[PBEsol] Br3 Cs2 I3 Zr1 (R3m, No. 160), neutral cesium vacancy (V_Cs) (site 2 of 2), supercell size: 36 atoms: calculated widest gap near the Fermi level = 1.913 eV, calculated gap between filled and empty levels = 0.000 eV
[PBEsol] caesium hexafluoronickelate(IV) (Cs2NiF6) (Fm-3m, No. 225), (110) surface plane, 12.5 Å thick layer: surface energy = 0.16 J/m2
[WC] Cd2Zn4S5Se (P3m1), Cu substituting for Cd (next to 1 S and 3 Se), 1 in 6: substitution energy = 0.86 eV
[rev-vdW-DF2] Bi2 Mn1 S2 Te2 (R3m, No. 160), 2D form, 1 ML: mean distance to the nearest neighbour = 2.814 Å, height between the outermost atoms = 10.29 Å, lattice constant a = 4.092 Å
[PBE+D3(BJ)] ordered BiSbSe1.5Te0.5S (Pm, No. 6), 2D form, 1 ML (remark: doubtful): electron affinity = 4.93 eV
[PBE+D3(BJ)] ordered Ga0.375Al0.625P0.5Sb0.5 (R3m, No. 160): calculated gap between filled and empty levels = 0.000 eV
[PBE+D3] Ag1 Cl5 Na4 (Immm, No. 71) (remark: doubtful: it includes the strain energy of another functional's geometry): formation energy = -1.66 eV/atom
[r2SCAN] orthorhombic calcium dichloride (Pnnm, No. 58), tellurium dopant on a chlorine site (Te_Cl), 1 out of 16: net spin moment of the cell = 1 μB, largest spin moment on one atom = 0.474 μB
[PBEsol] diniobium pentoxide (Nb2O5) (Pbam, No. 55) (remark: doubtful): hole mass (harmonic mean over directions) = 4.870 m_e
[PBEsol+D3] 4H-zinc monosulfide, (10-10) surface plane, 16.7 Å thick layer (remark: doubtful: it includes the strain energy of another functional's geometry): surface energy = 0.92 J/m2
[LDA] cementite-type Pd3P, (010) surface plane, 7.4 Å thick layer: work function = 4.91 eV
[PBE] ordered Cd0.5Zn0.5Te (P3m1, No. 156), neutral cadmium vacancy (V_Cd), supercell size: 36 atoms: mean outward shift of the defect site's first shell of neighbours = -0.266 Å, largest shift of a host atom = 0.304 Å
[PBE] C2 N1 Nb1 Zr2 (P-3m1, No. 164): density of states within about 0.2 eV of the Fermi level = 0.266 states/eV per atom
[RPBE] Al1 Ni2 O6 Sb1 (R3, No. 146), neutral nickel vacancy (V_Ni) (site 1 of 2), supercell size: 40 atoms: net spin moment of the cell = 0.000 μB, largest spin moment on one atom = 1.546 μB
[PBEsol] PdNiSi2, (010) film, about 11 Å thick (on the ordered crystal's own axes): work function = 4.77 eV
[r2SCAN] Sn2Ge5Si (R3m), neutral Si vacancy, 32-atom cell, from the pure elements: formation energy = 1.76 eV